| formula | system | theory | remark | result |
|---|---|---|---|---|
| F at the asymmetric 52.2° grain boundary (3 -4 0)/(2 -11 10) (Σ75) in bcc Mo | lowest arrangement found, 5.37 solute atoms per nm² | r2SCAN + Landauer transport | this method missed its lab check on pure metals' clean boundaries; the solute changed the boundary's structure; a lower structure may exist | specific resistance added to the clean boundary's 0.28 fΩ m²; specific resistance 1.22 fΩ m²; mean electron reflection probability (incident from the (3 -4 0) grain) 59.4 %; mean electron reflection probability (incident from the (2 -11 10) grain) 58.7 %; Landauer conductance per area 0.4822 ×10¹⁵ S/m² |
| Mg-decorated (10-12)[1-210] symmetric tilt grain boundary in hcp Ru | substituting for Ru, 2.92 solute atoms per nm² | LAK + Landauer transport | the same calculation in r2SCAN missed its lab check on pure metals' clean boundaries; may not be converged | specific resistance added to the clean boundary's 0.074 fΩ m²; specific resistance 0.624 fΩ m²; mean electron reflection probability 52.1 %; Landauer conductance per area 0.8355 ×10¹⁵ S/m² |
| O at the asymmetric 35.4° grain boundary (1 -4 1)/(-11 -4 5) (Σ27) in fcc Cu | lowest arrangement found, 4.92 solute atoms per nm² | r2SCAN + Landauer transport | this method missed its lab check on pure metals' clean boundaries; the solute changed the boundary's structure; a lower structure may exist | specific resistance added to the clean boundary's 0.58 fΩ m²; specific resistance 0.746 fΩ m²; mean electron reflection probability 45.8 %; Landauer conductance per area 0.6132 ×10¹⁵ S/m² |